DFT results

At the GGA-PBE level, Sn2Si2SSe7 (P1, triclinic) (remark: doubtful) shows a hole mass (harmonic mean over directions) of 0.791 m_e.
According to GGA-PBE, CdInAlO4 (R3m, rhombohedral) (remark: doubtful) has a hole mass (harmonic mean over directions) of 2.888 m_e.
According to GGA-PBE, GeHf4SnN8 (Pm, monoclinic) (remark: doubtful) has a hole mass (harmonic mean over directions) of 1.371 m_e.
At the DFT-LDA level, a 2D sheet of Sn3GeO4 shows a hole mass (harmonic mean over directions) of 1.053 m_e.
At the GGA-PBE level, SnSiO4 (F222, orthorhombic) (remark: doubtful) shows a hole mass (harmonic mean over directions) of 2.795 m_e.
At the PBE+D3(BJ) level, a sheet of MoSSe (C2/m) (2 layers) shows a hole mass (harmonic mean over directions) of 1.199 m_e.
According to GGA-PBEsol, B4PN3 (P-43m, cubic) has a hole mass (harmonic mean over directions) of 0.418 m_e.
At the PBEsol+D3 level, LiAuI4 (P21/c) shows a hole mass (harmonic mean over directions) of 1.188 m_e.
According to r²SCAN+rVV10, Ca2Ti2O5S (Amm2, orthorhombic) has a hole mass (harmonic mean over directions) of 0.990 m_e.
At the GGA-PBEsol level, LaSi2TaO8 (I-4m2, tetragonal) shows a hole mass (harmonic mean over directions) of 1.244 m_e, a shear modulus (Hill average) of 71.52 GPa, a Young's modulus (Hill average) of 191.1 GPa, an elastic constant C11 of 356.4 GPa, an elastic constant C12 of 52.28 GPa and an elastic constant C13 of 128.3 GPa.
At the r²SCAN+D3(BJ)-ATM level, Ti4N4Cl3Br (Fmm2, orthorhombic) (remark: doubtful) shows a hole mass (harmonic mean over directions) of 0.355 m_e.
At the RPBE+D3 level, In2AlGaO6 (R3) (remark: doubtful) shows a hole mass (harmonic mean over directions) of 2.000 m_e.